Calculations on SnNbTe2 (tin niobium telluride) (space group P-6m2) with r2SCAN+rVV10 yield an unscreened Drude plasma frequency ħω_p of 3.37 eV, a smallest eigenvalue of the unscreened plasma frequency tensor of 1.50 eV, a lowest plasmon energy ħω_pl of 17.39 eV, a fraction of incident sunlight absorbed by an opaque specimen of 52 %, a fraction of daylight transmitted by a 10-nm-thick film of 32 % and a hyperbolic bandwidth of 0.00 eV.

Calculations on PS2Ti2 (space group R-3m) with r2SCAN+rVV10 (remark: metallic, and in good metals electrons carry most of the heat) yield a Pugh ratio (K/G) of 1.59, a longitudinal wave velocity of 5.37 km s⁻¹, a sound velocity v_T (shear mode) of 3.14 km s⁻¹, an average sound velocity of 3.48 km s⁻¹, a characteristic Debye temperature Θ of 397 K and a κ_min of 0.95 W/(m·K).

With DFT-r2SCAN, we obtain for La6Ru2Ga (space group C2/m) (remark: metallic, and in good metals electrons carry most of the heat) a Pugh ratio (K/G) of 2.91, a longitudinal wave velocity of 2.73 km s⁻¹, a sound velocity v_T (shear mode) of 1.33 km s⁻¹, an average sound velocity of 1.49 km s⁻¹, a characteristic Debye temperature Θ of 146 K and a κ_min of 0.32 W/(m·K).

Calculations on YbMnF5 (ytterbium manganese fluoride) (space group C2/c) with r2SCAN+U yield an average Bader charge of Yb of 2.27 e, an average Bader charge of Mn of 1.74 e and an average Bader charge of F of -0.80 e.

With DFT-HSE06, we obtain for Tl2SrV3F12 (space group C2/m) a theoretical E_gap of 0.0 eV.

Calculations on La2Pt2Ag (space group P4/mbm) with DFT-r2SCAN yield a La–Pt nearest-neighbor distance of 2.94 Å and a Pt–Ag nearest-neighbor distance of 3.08 Å.

Calculations on the Y-Ni-Bi compound Y5Ni2Bi (space group I4/mcm) with DFT-r2SCAN yield a reflectance at a wavelength of 450 nm of 41 %, a reflectance at a wavelength of 550 nm of 48 %, a reflectance at a wavelength of 633 nm of 53 % and a reflectance at a wavelength of 650 nm of 53 %.

Calculations on Rb2AgHgCl6 (rubidium silver mercury chloride) (space group P21/c) with r2SCAN+rVV10 yield a magnitude of the spin contribution to the silver magnetic moment in the presence of SOC of 0.31 μ_B.

With DFT-r2SCAN, we obtain for beta-USi2 (space group P6/mmm) a magnitude of the spin contribution to the uranium magnetic moment in the presence of SOC of 1.89 μ_B.

Calculations on InSn4Bi (space group C2/m) with DFT-r2SCAN yield an imaginary part of the dielectric constant due to interband transitions at 3 eV of 11 and an imaginary part of the dielectric constant due to interband transitions at 5 eV of 2.3.

Calculations on the Sr-Au compound SrAu (space group Cmcm) with DFT-r2SCAN yield a reflection dip wavelength λ_dip of 500 nm and a R at the reflectance dip of 31 %.

Calculations on C20H16N2 (space group P21) with r2SCAN+rVV10 yield a conduction-band effective mass along b of 1.8 m0, an effective electron mass in the a direction of 4.4 m0 and an electron effective mass perpendicular to the ab plane of 46 m0.

Calculations on the La-Pd-In compound La5Pd6In11 (space group Cmmm) with DFT-r2SCAN yield a mean Bader atomic volume of lanthanum of 23.5 Å3, a mean Bader atomic volume of palladium of 22.8 Å3 and a mean Bader atomic volume of indium of 24.1 Å3.

Calculations on the Sr-Cu-Ga compound SrCu6Ga4 (space group P-6m2) with DFT-r2SCAN yield an imaginary part of the dielectric constant due to interband transitions at 3 eV of 9.1 and an imaginary part of the dielectric constant due to interband transitions at 5 eV of 6.2.

Calculations on the Cu-Al compound Cu8Al (space group I4/mmm) with DFT-r2SCAN yield an imaginary part of the dielectric constant due to interband transitions at 0.5 eV of 65, an imaginary part of the dielectric constant due to interband transitions at 0.75 eV of 20, an imaginary part of the dielectric constant due to interband transitions at 1 eV of 10, an imaginary part of the dielectric constant due to interband transitions at 1.25 eV of 5.6, an imaginary part of the dielectric constant due to interband transitions at 1.5 eV of 3.3 and an imaginary part of the dielectric constant due to interband transitions at 2 eV of 4.1.

With r2SCAN+rVV10, we obtain for Cs2Cu2ThTe4 (cesium copper thorium telluride) (space group C2/m) a ΔE_hull of 0.0 meV per atom, an energy of cohesion of 3.95 eV per atom, a D_calc of 6.22 g/cm^3 and a SOC-corrected formation energy of -1.030 eV per atom.

Calculations on BaPt2Al3 (space group C2/m) with DFT-r2SCAN yield a ΔE_f of -0.9 eV per atom.

With r2SCAN+rVV10, we obtain for Rb2VS3 (space group Cmcm) an unsigned quadrupole coupling constant (QCC) of V of 10.5 MHz and a max. NQR freq. (V) of 2.25 MHz.

Calculations on KTlZrS3 (potassium thallium zirconium sulfide) (space group P21/m) with r2SCAN+rVV10 yield a mean Bader atomic volume of potassium of 20.6 Å3, a mean Bader atomic volume of thallium of 28.0 Å3, a mean Bader atomic volume of zirconium of 12.8 Å3 and a mean Bader atomic volume of sulfur of 29.6 Å3.

With r2SCAN+rVV10, we obtain for S3Sn2Te (space group C2/m) an effective electron mass at 4° to the ab-plane normal of 0.29 m0, a conduction-band effective mass along b of 0.53 m0 and an effective mass m_n* for electrons 4° away from the a axis of 0.91 m0.

With DFT-r2SCAN, we obtain for C2NZr3 (space group C2/c) an unscreened Drude plasma frequency ħω_p of 5.30 eV, a lowest plasmon energy ħω_pl of 16.02 eV, a fraction of incident sunlight absorbed by an opaque specimen of 53 %, a fraction of daylight transmitted by a 10-nm-thick film of 54 %, a hyperbolic bandwidth of 0.00 eV and an absorptive part ε_2 of the interband dielectric function averaged from 800 to 2500 nm of 6.9.

Calculations on Ti4AuIn (space group Cmmm) with DFT-r2SCAN yield a reflectance at a wavelength of 450 nm of 52 %, a reflectance at a wavelength of 550 nm of 58 %, a reflectance at a wavelength of 633 nm of 58 % and a reflectance at a wavelength of 650 nm of 58 %.

Calculations on silver gallate (space group R3m) with DFT-r2SCAN yield an occupation n_4d per Ag atom of 9.8, a VBM-referenced center of mass of the occupied Ag 4d partial DOS of -2.49 eV, an occupation n_4s per Ga atom of 0.5, a VBM-referenced center of mass of the occupied Ga 4s partial DOS of -5.91 eV, an occupation n_4p per Ga atom of 0.7 and a VBM-referenced center of mass of the occupied Ga 4p partial DOS of -3.89 eV.

With DFT-r2SCAN, we obtain for the Mg-Zr-Ir compound MgZr2Ir2 (space group Immm) a plasma energy of 4.06 eV, a Fermi-surface rms average of v_F of 4.06 ×10⁵ m/s, a ρ_0λ product of 13.4 ×10⁻¹⁶ Ω m², a minimum plasma frequency of 3.35 eV, a maximum plasma energy ħω_p of 4.72 eV and a resistivity × MFP along the best axis of 10.1 ×10⁻¹⁶ Ω m².

Calculations on Mn2FeSi (manganese iron silicide) (space group Pmmm) with DFT-r2SCAN yield an absorptive part ε_2 of the interband dielectric function averaged from 800 to 2500 nm of 41.

With DFT-r2SCAN, we obtain for MgNi3P2 (magnesium nickel phosphide) (space group C2/m) an unscreened Drude plasma frequency ħω_p of 2.70 eV, a smallest eigenvalue of the unscreened plasma frequency tensor of 2.26 eV, a lowest plasmon energy ħω_pl of 19.71 eV, a plasmonic FOM (−Re ε/Im ε) at 633 nm of 0.03, a fraction of incident sunlight absorbed by an opaque specimen of 46 % and a fraction of daylight transmitted by a 10-nm-thick film of 29 %.

Calculations on the Nb-Rh-Pt compound Nb4RhPt3 (space group P4/mmm) with DFT-r2SCAN yield a main component V_zz of the EFG tensor at Rh of 2.44 ×10²¹ V/m² and a quadrupole asymmetry parameter for rhodium of 0.00.

Calculations on Ag3ZnAl2 (space group Imma) with DFT-r2SCAN yield a maximum ρλ over the transport axes of 14.5 ×10⁻¹⁶ Ω m².

Calculations on Cl6Li2NaSb (space group R3) with DFT-r2SCAN yield an occupation n_5s per Sb atom of 1.9, a VBM-referenced center of mass of the occupied Sb 5s partial DOS of -6.91 eV, an occupation n_5p per Sb atom of 1.9, an occupation n_3p per Cl atom of 5.6 and a VBM-referenced center of mass of the occupied Cl 3p partial DOS of -2.09 eV.

With DFT-r2SCAN, we obtain for BaIn2Ge2 (barium indium germanide) (space group P-3m1) an imaginary part of the dielectric constant due to interband transitions at 0.5 eV of 7.9, an imaginary part of the dielectric constant due to interband transitions at 0.75 eV of 3.3, an imaginary part of the dielectric constant due to interband transitions at 1 eV of 3.8, an imaginary part of the dielectric constant due to interband transitions at 1.25 eV of 16, an imaginary part of the dielectric constant due to interband transitions at 1.5 eV of 24 and an imaginary part of the dielectric constant due to interband transitions at 2 eV of 17.

With DFT-r2SCAN, we obtain for the Ba-Cu compound Ba7Cu3 (space group P63mc) a magnetisation μ_0M of 0.007 T and a spin polarization at the Fermi level of -5 %.

With DFT-HSE06, we obtain for O6SbSrTa (space group P-31c) a theoretical E_gap of 4.9 eV.